Within PBE+D3(BJ), AuGaSeTe [#160] is found to have a formation energy from the elements of -0.08 eV atom⁻¹.
PbAl2HfO6 [I-42m] was studied in DFT (PBE) (remark: doubtful: it includes the strain energy of another functional's geometry), where its formation energy from the elements equals -2.57 eV atom⁻¹.
TiV3Co4Si4 [#6] (+0.8% uniaxial strain along [100]) was studied in PET-OMat-S (machine-learned potential), where its E(ε) − E(0) equals 0.516 meV/atom and its axial stress under uniaxial loading (tensile positive) equals 1.674 GPa.
Within PBEsol0, ordered MgSe0.8Te0.2 [#119] is found to have a calculated smallest valence-to-conduction band gap at the same k-point of 3.493 eV.
ordered Sn0.375Si0.125Ge0.5 [#8] (+1% biaxial strain in the (001) plane, other dimensions held) was studied in DFT (PBEsol), where its E(ε) − E(0) equals 2.079 meV/atom and its average in-plane stress (tensile positive) equals 1.242 GPa.
HfCr2 [#227] was studied in r2SCAN meta-GGA, where its atomic volume equals 14.5 Å3/atom.
BaSr2Ti3O9 [P4/mmm] (-1.6% biaxial strain in the (001) plane) was studied in r2SCAN meta-GGA, where its E(ε) − E(0) equals 8.159 meV/atom and its average in-plane stress (tensile positive) equals -6.602 GPa.
Within DFT (PBEsol), Fe2CoNi3B6 [Amm2] (-0.75% biaxial strain in the (010) plane) is found to have a DOS near EF (about ±0.4 eV) of 0.489 states/eV per atom, a spin polarization around the Fermi energy of -11.76 %, a largest local magnetic moment (spin contribution) of 1.013 μ_B, an E(ε) − E(0) of 1.093 meV/atom and an average in-plane stress (tensile positive) of -3.010 GPa.